crystal & symmetry & case & method & result \\
\hline
monoclinic Ba$_3$Sn$_2$P$_4$ & P2$_1$/c & - & HSE06 & calculated band gap E$_g$ 1.34 eV \\
hexagonal LaPd$_4$Cu & P-6m2 & - & r²SCAN & bulk modulus B 135 GPa \\
Mg5GaSn4 & P4/mmm & - & r²SCAN & Drude plasma energy ħΩ_p 9.09 eV; v$_F$,rms 14.0 ×10⁵ m/s; figure of merit ρ$_{0λ}$ 8.69 ×10⁻¹⁶ Ω m²; minimum unscreened plasma frequency 6.39 eV; ω$_p$,max 10.18 eV; figure of merit ρλ along the optimal transport axis 7.22 ×10⁻¹⁶ Ω m² \\
tetragonal Ti$_2$FeIr$_2$AgAl$_2$ & P-4m2 & - & r²SCAN & Bader volume averaged over Ti sites 9.2 Å3; Bader volume averaged over Fe sites 14.4 Å3; Bader volume averaged over Ir sites 25.8 Å3; Bader volume averaged over Ag sites 17.7 Å3; Bader volume averaged over Al sites 6.3 Å3 \\
rhombohedral K$_2$Hf$_3$OF$_{12}$ & R-3m & - & r²SCAN & DOS effective mass m$_d$* of the conduction band 27 mₑ; N$_C$ (300 K) 3.4e+21 per cm³; energy of the next conduction band above the lowest one 0.00 eV; effective hole mass 47 mₑ; hole density-of-states effective mass 23 mₑ; VB effective density of states at 300 K 2.8e+21 per cm³ \\
tetragonal Co$_5$Pt & P4/mmm & - & r²SCAN & Drude plasma energy ħΩ_p 6.77 eV; v$_F$,rms 5.15 ×10⁵ m/s; figure of merit ρ$_{0λ}$ 7.21 ×10⁻¹⁶ Ω m²; minimum unscreened plasma frequency 6.11 eV; ω$_p$,max 7.07 eV; figure of merit ρλ along the optimal transport axis 6.06 ×10⁻¹⁶ Ω m² \\
orthorhombic BaLaSn$_2$ & Cmcm & - & r²SCAN & minimum Sn–Sn interatomic distance 2.94 Å; shortest La–Sn distance 3.40 Å; shortest Ba–Sn distance 3.60 Å \\
PtCu8Au2 & Immm & - & r²SCAN & Bader volume averaged over Pt sites 17.6 Å3; Bader volume averaged over Cu sites 11.4 Å3; Bader volume averaged over Au sites 20.2 Å3 \\
triclinic CuSn(NH$_3$)$_2$(OH)$_6$ & P-1 & - & r2SCAN+U+rVV10 & average Bader charge of N -1.18 e; average Bader charge of H 0.52 e; average Bader charge of Cu 1.17 e; average Bader charge of Sn 2.59 e; average Bader charge of O -1.28 e \\
monoclinic C$_{10}$H$_{22}$O$_2$ & P2$_1$/c & - & r2SCAN+rVV10 & m$_e$*[010] 1.9 mₑ; effective electron mass in the a direction 3.3 mₑ; electron effective mass perpendicular to the ab plane 17 mₑ \\
UHg$_2$Cl$_5$ & I4/mmm & - & r2SCAN+rVV10 & wavelength of the reflectance dip 410 nm; reflectance at the dip 11 % \\
cubic La$_4$NiGa$_{12}$ & Im-3m & - & r²SCAN & cell volume per atom 20.5 Å^3/atom \\
rhombohedral Sr$_3$Pd$_7$Al$_2$ & R-3m & - & r²SCAN & CIELAB lightness 80; a* 0.00; CIELAB yellow-blue coordinate b* 6; C* 6 \\
tetragonal Sr$_2$Mn$_3$As$_2$O$_2$ & I4/mmm & - & r²SCAN & magnetic moment per atom 0.00 Bohr magnetons per atom \\
monoclinic Sr$_2$CaWO$_6$ & C2/m & - & r²SCAN & V$_{zz}$ at the Sr nucleus -5.10 ×10²¹ V/m²; electric field gradient asymmetry η at the strontium nucleus 0.61; abs(C$_Q$) for Sr 37.6 MHz; highest NQR transition frequency for Sr 6.07 MHz; V$_{zz}$ at the Ca nucleus -1.37 ×10²¹ V/m²; electric field gradient asymmetry η at the calcium nucleus 0.07 \\
NaHg2F8 & C2/m & - & r2SCAN+rVV10 & density of states at the Fermi energy 0.30 per eV per atom \\
rhombohedral Yb$_6$IrO$_{12}$ & R-3 & iridium-193 Mössbauer spectra & r²SCAN & Ir Mössbauer isomer shift with respect to iridium metal 0.72 mm/s \\
monoclinic BiInSe$_2$ & C2/m & - & r2SCAN+rVV10 & average Bader charge of Bi 0.43 e; average Bader charge of In 1.24 e; average Bader charge of Se -0.83 e \\
tetragonal AcBi$_2$O$_4$Br & P4/mmm & - & r²SCAN & V$_{zz}$ at the Bi nucleus -15.7 ×10²¹ V/m²; electric field gradient asymmetry η at the bismuth nucleus 0.00; abs(C$_Q$) for Bi 160 MHz; highest NQR transition frequency for Bi 26.7 MHz; V$_{zz}$ at the Ac nucleus -41.0 ×10²¹ V/m²; electric field gradient asymmetry η at the actinium nucleus 0.00 \\
tetragonal SrGa$_2$S$_4$ & I422 & - & r²SCAN & formation enthalpy -1.34 eV/atom \\
orthorhombic Rb$_2$TiPoS$_2$ & Cmcm & - & r2SCAN + spin-orbit coupling & VB spin splitting 0.00 meV; VB spin-splitting coefficient α 0.00 eV Å; CB spin splitting 0.00 meV; linear spin-splitting coefficient of the conduction band 0.00 eV Å \\
rhombohedral YPt$_4$GaAl$_2$ & R-3m & - & r²SCAN & Drude plasma energy ħΩ_p 5.07 eV; v$_F$,rms 9.03 ×10⁵ m/s; figure of merit ρ$_{0λ}$ 17.7 ×10⁻¹⁶ Ω m²; minimum unscreened plasma frequency 3.44 eV; ω$_p$,max 5.71 eV; figure of merit ρλ along the optimal transport axis 13.9 ×10⁻¹⁶ Ω m² \\
rhombohedral Na$_4$Sc$_3$MoO$_8$ & R-3m & - & r2SCAN+U shifted to the HSE06 gap & n$_o$(589 nm) 2.08; refractive index n$_c$ at 589 nm 1.92 \\
monoclinic RbAuS$_3$ & C2/c & - & r2SCAN+rVV10 & minimum S–S interatomic distance 2.10 Å; shortest Au–S distance 2.29 Å; shortest Rb–S distance 3.27 Å \\
BaCdAs2O7 & P-1 & - & r²SCAN & bulk modulus B 65 GPa \\
hexagonal Ca$_2$Sn$_3$Bi$_3$ & P-62m & - & r2SCAN+rVV10 & unscreened intraband plasma energy 3.19 eV; minimum unscreened ħω_p over polarizations 2.72 eV; lowest plasmon frequency 13.21 eV; solar energy absorption of an opaque layer 42 %; T$_{vis}$ of a 10 nm film 10 %; hyperbolic window width 0.00 eV \\
rhombohedral HfNi$_3$ & R-3m & - & r²SCAN & volume-normalized absorption cross section of a small nanosphere in water (400–700 nm) 9.0 μm²/μm³; volume-normalized absorption cross section of a small nanosphere in water (700–1350 nm) 2.5 μm²/μm³ \\
MnSn & P6/mmm & - & r²SCAN & shear modulus μ 48.2 GPa; Young's modulus 115 GPa; Poisson ratio 0.20; density 7.18 g/cm3; K 63.1 GPa; universal anisotropy factor A$_U$ 0.07 \\
orthorhombic Pa$_3$Ni$_4$Si$_4$ & Immm & - & r²SCAN & Si 3p PDOS per atom integrated over occupied states 2.8; silicon 3p band centre (filled states only, Fermi level at zero) -3.41 eV \\
Y2MgFe2 & P4/mbm & - & r²SCAN & V$_{zz}$ at the Y nucleus 4.45 ×10²¹ V/m²; electric field gradient asymmetry η at the yttrium nucleus 0.28; V$_{zz}$ at the Mg nucleus 1.55 ×10²¹ V/m²; electric field gradient asymmetry η at the magnesium nucleus 0.00; abs(C$_Q$) for Mg 7.45 MHz; highest NQR transition frequency for Mg 2.24 MHz \\
RbTl2TiI6 & P1 & - & r2SCAN+U+rVV10 & Bader volume averaged over Rb sites 29.0 Å3; Bader volume averaged over Tl sites 35.3 Å3; Bader volume averaged over Ti sites 11.8 Å3; Bader volume averaged over I sites 51.8 Å3 \\
orthorhombic Ca$_2$NiPtP$_2$ & Pmc2$_1$ & - & r²SCAN & Drude plasma energy ħΩ_p 1.05 eV; v$_F$,rms 2.77 ×10⁵ m/s; figure of merit ρ$_{0λ}$ 130 ×10⁻¹⁶ Ω m²; minimum unscreened plasma frequency 0.67 eV; ω$_p$,max 1.31 eV; figure of merit ρλ along the optimal transport axis 93.2 ×10⁻¹⁶ Ω m² \\